Simulation summary

We ran kinetic Monte Carlo on PET-MAD (a learned potential) on atomic oxygen on the W(110) surface following a 10 L O₂ exposure at 450 K and found that its surface coverage of O atoms is 0.72 ML.
When oxygen on the Au(111)-supported Pd monolayer following 3 L O₂ exposure at 350 K is calculated with kinetic Monte Carlo on BEEF-vdW (Quantum ESPRESSO), the surface coverage of O atoms is 0.005 ML.
We ran kinetic Monte Carlo on BEEF-vdW (VASP) on oxygen on the Ru(0001)-supported Pt monolayer following 30 L O₂ exposure at 200 K and found that its surface coverage of O atoms is 0.00 ML.
When atomic oxygen on the Rh(111) surface following a 300 L O₂ exposure at 600 K is calculated with kinetic Monte Carlo on r2SCAN (VASP), the surface coverage of O atoms is 0.53 ML.
When atomic oxygen on the Mo(110) surface following a 3 L O₂ exposure at 350 K is calculated with kinetic Monte Carlo on BEEF-vdW (VASP), the surface coverage of O atoms is 0.47 ML.
We ran kinetic Monte Carlo on the mean of r2SCAN and BEEF-vdW on atomic oxygen on the Ru(0001) surface following a 8 L O₂ exposure at 400 K and found that its surface coverage of O atoms is 0.46 ML.
We ran kinetic Monte Carlo on r2SCAN (VASP) on oxygen on the Ir(111)-supported Rh monolayer following 50 L O₂ exposure at 450 K and found that its surface coverage of O atoms is 0.44 ML.